Simulation summary

* Zr8HfTiGa2 in I4/mmm: optPBE-vdW calculated E_g 0.00 eV
* orthorhombic Al₃In₂P₄As in Imm2, no. 44: DFT-PBEsol bulk elastic modulus 76 GPa
* trigonal Ga₃In₃P₄Sb₂ in P3m1, no. 156: HISS+SOC (remark: doubtful: the gap is so narrow that the bands may be crossed or inverted) calculated E_g^dir 0.027 eV
* Sc3RuAl3Sn2 in P-62m: DFT-r2SCAN (remark: doubtful) basal-plane ρ_e-ph at 300 K 76.20 uOhm cm, c-axis resistivity due to electron-phonon scattering at 300 K 70.59 uOhm cm, electron-phonon coupling constant λ 0.215, electronic mean free path at T = 300 K 7.478 nm
* trigonal Pt₃Au₂Cu intermetallic in P3̄m1, no. 164, uniaxial strain ∥ [11̄00]: -0.5%: DFT-PBEsol density of states within about 0.2 eV of the Fermi energy 0.546 states/eV per atom, energy difference ΔE with respect to the unstrained lattice 0.259 meV atom⁻¹, axial stress under uniaxial loading (tensile positive) -1.203 GPa
* rhombohedral Al₄BAs₃Sb₂ in R3m, no. 160, under 0.5 GPa pressure: MS-PBEl calculated E_g 0.00 eV
* trigonal tin rhenium molybdenum sulfide Sn₂ReMoS₈ in P3m1, no. 156: r2SCAN+rVV10 formation energy -0.43 eV/atom
* Zr3Te in Pm-3m: MS0 atomic volume 21.7 Å³/atom
* tetragonal Zn₂GeO₄ in I4̄2m, no. 121: DFT-PBEsol formation energy -1.57 eV/atom
* monoclinic Hf₃Se₄Te₂ in C2/m, no. 12, (100) plane strained biaxially by -4.5%: DFT (LDA) density of states within about 0.2 eV of the Fermi energy 0.196 states/eV per atom
* Sc2S in P-3m1, +3.6% uniaxial strain along [1-100], other dimensions held: DFT-HSE06 density of states within about 0.2 eV of the Fermi energy 0.852 states/eV per atom, mean carrier speed at the Fermi energy 2.846 10⁵ m/s, energy difference ΔE with respect to the unstrained lattice 11.46 meV atom⁻¹, axial stress under uniaxial loading (tensile positive) 4.921 GPa
* rhombohedral calcium rhodium phosphide Ca₂Rh₃P in R3̄m, no. 166: DFT-HSE06 (remark: without LO-TO splitting) highest-frequency Γ mode without LO–TO splitting 283 1/cm